Computed values

## Ag8As [I4/mmm], (100) surface, 8.7 Å film
r²SCAN+SOC results
DOS within ~0.2 eV of E$_{F}$: 0.337 states/eV per atom

## hexagonal LuPtAs [P6$_{3}$/mmc], Al substitutional on Pt, 1 in 12
r²SCAN+rVV10 results
DOS within ~0.4 eV of E$_{F}$: 0.244 states/eV per atom

## rhombohedral RuPt [R$\bar{3}$m], neutral vacant Pt site, 32-atom cell
DFT-r2SCAN results
DOS within ~0.4 eV of E$_{F}$: 1.230 states/eV per atom

## MgZrSb [P4/nmm], (001) surface, 14.7 Å film
SOGGA results
surface energy per unit area: 0.7 J m-2